{"formula": "As11 Si15", "sg": "#10", "xc": "r2SCAN meta-GGA", "ΔEf [eV per atom]": -0.08}
{"formula": "La1 N2 O4 Sr1 Ta1 Zr1", "sg": "#4", "xc": "r2SCAN meta-GGA", "G-modulus [GPa]": 96, "Young's modulus (Y) [GPa]": 244}
{"formula": "Cu2MgGeO4", "sg": "P2/m", "case": "temperature: 300", "xc": "Boltzmann equation in the hybrid HSE06", "direction-averaged lattice thermal conductivity κ_lat at 300 K from the HSE06 phonon BTE [W m⁻¹ K⁻¹]": 26.58, "lattice thermal conductivity along the least conductive direction at 300 K (BTE, HSE06) [W m⁻¹ K⁻¹]": 16.25, "anisotropy factor κ_lat(max)/κ_lat(min) at T = 300 K from the BTE with the HSE06 hybrid functional": 2.62, "HSE06 mean relative line width of the phonon modes at 300 K from the Peierls-Boltzmann equation [%]": 1.21, "coherence fraction κC/κL at 300 K (HSE06, BTE) [%]": 1.11}
{"formula": "Fe1 Mg2 Nb2 O8", "sg": "#15", "xc": "r²SCAN+U", "mean atomic volume [Å³/atom]": 11.2}
{"formula": "Mg1 Mo2 O4", "sg": "#227", "xc": "r²SCANh", "computed Eg (direct) [eV]": 2.49, "ρ [g/cc]": 5.70, "decomposition energy ΔEd (compound minus competing phases) [meV per atom]": 119}
{"formula": "(001)-oriented Mg2 N1 Sb1 surface", "sg": "#10", "xc": "r2SCAN meta-GGA", "γ_surf [J/m2]": 0.86}
{"formula": "Li2BeGe", "sg": "F-43m", "xc": "HSE06 hybrid DFT", "computed band-gap energy [eV]": 0.61}
{"formula": "Ta2Mo4C3N3", "sg": "Cm", "xc": "r2SCAN meta-GGA", "ΔEf [eV per atom]": -0.52}